Calculated properties

According to r2SCAN+rVV10, Sr$_{2}$BiInSe$_{5}$ (space group Cmc2$_{1}$, no. 36) has an occupation n_6s per Bi atom of 2.0, a DOS-weighted average of E − E$_{VBM}$ over occupied Bi 6s states of -10.02 eV, an occupation n_6p per Bi atom of 2.3, an occupation n_5s per In atom of 1.0, a DOS-weighted average of E − E$_{VBM}$ over occupied In 5s states of -6.12 eV and an occupation n_5p per In atom of 1.7. At the r2SCAN+rVV10 level, Cs8AmO6 (space group R-3) shows an occupation n_2p per O atom of 5.2 and a DOS-weighted average of E − E$_{VBM}$ over occupied O 2p states of -2.18 eV. At the r2SCAN level, Nb$_{4}$InC$_{2}$Bi (space group P-6m2, no. 187) shows an occupation n_2p per C atom of 3.2, a centroid of the occupied C 2p PDOS (E$_{F}$ = 0) of -4.63 eV, an occupation n_6s per Bi atom of 1.6, a centroid of the occupied Bi 6s PDOS (E$_{F}$ = 0) of -11.91 eV, an occupation n_6p per Bi atom of 3.3 and a centroid of the occupied Bi 6p PDOS (E$_{F}$ = 0) of -4.01 eV. According to r2SCAN, Ca$_{2}$Ni$_{4}$SnGe$_{3}$ (space group P-4m2, no. 115) has an occupation n_3d per Ni atom of 8.9, a centroid of the occupied Ni 3d PDOS (E$_{F}$ = 0) of -1.97 eV, an occupation n_5s per Sn atom of 1.4, a centroid of the occupied Sn 5s PDOS (E$_{F}$ = 0) of -7.94 eV, an occupation n_5p per Sn atom of 3.0 and a centroid of the occupied Sn 5p PDOS (E$_{F}$ = 0) of -3.57 eV. At the r2SCAN level, HfZrP$_{2}$S$_{2}$ (space group Imm2, no. 44) shows an occupation n_5d per Hf atom of 2.8, an occupation n_4d per Zr atom of 2.8, an occupation n_3p per P atom of 3.6, a centroid of the occupied P 3p PDOS (E$_{F}$ = 0) of -3.07 eV, an occupation n_3p per S atom of 4.6 and a centroid of the occupied S 3p PDOS (E$_{F}$ = 0) of -3.41 eV. According to r2SCAN, SrRu$_{4}$Ge$_{6}$ (space group I-42m, no. 121) has an occupation n_4d per Ru atom of 7.5, a centroid of the occupied Ru 4d PDOS (E$_{F}$ = 0) of -2.25 eV, an occupation n_4s per Ge atom of 1.5, a centroid of the occupied Ge 4s PDOS (E$_{F}$ = 0) of -8.25 eV, an occupation n_4p per Ge atom of 2.6 and a centroid of the occupied Ge 4p PDOS (E$_{F}$ = 0) of -2.83 eV. According to r2SCAN, CaWB$_{4}$ (space group Pbam, no. 55) has an occupation n_5d per W atom of 4.8, a centroid of the occupied W 5d PDOS (E$_{F}$ = 0) of -3.63 eV, an occupation n_2p per B atom of 2.6 and a centroid of the occupied B 2p PDOS (E$_{F}$ = 0) of -4.11 eV. At the r2SCAN level, Ba$_{3}$Sr$_{3}$ZnIn$_{2}$ (space group P-62m, no. 189) shows an occupation n_5p per In atom of 3.3 and a centroid of the occupied In 5p PDOS (E$_{F}$ = 0) of -0.85 eV. According to r2SCAN+rVV10, Y$_{4}$NiTe$_{2}$Se (space group P2/m, no. 10) has an occupation n_5p per Te atom of 4.6, a centroid of the occupied Te 5p PDOS (E$_{F}$ = 0) of -3.81 eV, an occupation n_4p per Se atom of 4.6 and a centroid of the occupied Se 4p PDOS (E$_{F}$ = 0) of -4.80 eV. At the r2SCAN+rVV10 level, Rb$_{2}$TeS (space group Pnma, no. 62) shows an occupation n_3p per S atom of 5.0 and a DOS-weighted average of E − E$_{VBM}$ over occupied S 3p states of -1.83 eV. At the r2SCAN+rVV10 level, Tl$_{3}$U$_{2}$VSe$_{6}$ (space group C2/m, no. 12) shows an occupation n_6s per Tl atom of 1.9, a DOS-weighted average of E − E$_{VBM}$ over occupied Tl 6s states of -5.57 eV, an occupation n_6p per Tl atom of 0.9, an occupation n_6d per U atom of 2.2, an occupation n_5f per U atom of 3.0 and a DOS-weighted average of E − E$_{VBM}$ over occupied U 5f states of -0.74 eV. According to r2SCAN+rVV10, Tl2ZrCl5F (space group I4mm) has an occupation n_3p per Cl atom of 5.4, a DOS-weighted average of E − E$_{VBM}$ over occupied Cl 3p states of -1.51 eV, an occupation n_2p per F atom of 5.5 and a DOS-weighted average of E − E$_{VBM}$ over occupied F 2p states of -3.51 eV. According to r2SCAN, Mg$_{3}$Au$_{4}$Al (space group P4/mmm, no. 123) has an occupation n_5d per Au atom of 9.8, a centroid of the occupied Au 5d PDOS (E$_{F}$ = 0) of -5.31 eV, an occupation n_3p per Al atom of 2.9 and a centroid of the occupied Al 3p PDOS (E$_{F}$ = 0) of -4.14 eV. According to r2SCAN, Ba$_{2}$Te$_{3}$O$_{10}$ (space group C2/m, no. 12) has an occupation n_5p per Ba atom of 5.9, a DOS-weighted average of E − E$_{VBM}$ over occupied Ba 5p states of -11.71 eV, an occupation n_5s per Te atom of 1.0, a DOS-weighted average of E − E$_{VBM}$ over occupied Te 5s states of -10.21 eV, an occupation n_5p per Te atom of 1.4 and a DOS-weighted average of E − E$_{VBM}$ over occupied Te 5p states of -6.45 eV. At the r2SCAN level, Na$_{2}$PO$_{2}$N (space group Cmc2$_{1}$, no. 36) shows an occupation n_3p per P atom of 1.3, a DOS-weighted average of E − E$_{VBM}$ over occupied P 3p states of -5.78 eV, an occupation n_2p per O atom of 5.2, a DOS-weighted average of E − E$_{VBM}$ over occupied O 2p states of -3.14 eV, an occupation n_2p per N atom of 4.6 and a DOS-weighted average of E − E$_{VBM}$ over occupied N 2p states of -2.68 eV. At the r2SCAN level, Ca$_{4}$AgGa (space group P4/mmm, no. 123) shows an occupation n_4d per Ag atom of 9.9, a centroid of the occupied Ag 4d PDOS (E$_{F}$ = 0) of -4.98 eV, an occupation n_4s per Ga atom of 1.7, a centroid of the occupied Ga 4s PDOS (E$_{F}$ = 0) of -5.78 eV, an occupation n_4p per Ga atom of 3.1 and a centroid of the occupied Ga 4p PDOS (E$_{F}$ = 0) of -1.36 eV.